crystal	case	method	remark	result
gas-phase dissociation MoCl4(OtBu)⁻ → MoCl4⁻ + OtBu	-	ωB97M-V//ωB97X-D3(BJ)	not checked against measurements	energy of dissociation at 0 K 3.07 eV
amorphous In₂O₃ (a-In₂O₃)	In atom (bonded to 5 O; 2.94 Å from the defect) at interstitial H (charge +1; as a hydroxyl; nearest metals In at 2.6 Å, In at 2.7 Å, In at 2.8 Å, In at 2.9 Å and In at 3.1 Å)	r²SCAN	not checked against measurements; a learned potential made the glass; without the cell's charged background, about 0.2 eV higher per unit of positive charge; with the core hole its sign may differ	initial-state ΔBE(In 1s) vs. the In mean in the defect-free film 0.09 eV; initial-state In 1s core-level binding energy shift relative to the same atom in the defect-free structure 0.13 eV
bare Cu(111)	ordered monolayer of the phosphonic acid C12H24F3O3P (R-PO(OH)2 → RPO3H* + ½ H2, R = 12,12,12-trifluorododecyl), 3.04 molecules per nm², 1 per cell	rev-vdW-DF2	-	number of gauche torsions along the tails, Ng 0 per cell; mean number of adsorbate–substrate bonds 2 per molecule; avg. bond length, adsorbate O to substrate Cu 2.02 Å
SiHBr₂* → SiBr₂* + H* on the Si-terminated NbSi₂(101̄2) surface	-	harmonic transition-state theory on RPBE//rev-vdW-DF2	-	decadic logarithm of the forward rate coefficient in s⁻¹ at 200 °C 10.2; decadic logarithm of the forward rate coefficient in s⁻¹ at 300 °C 10.7; decadic logarithm of the forward rate coefficient in s⁻¹ at 400 °C 11.1; log10 of the reverse rate constant in s⁻¹ at 300 °C, per site at unit coverages 8.9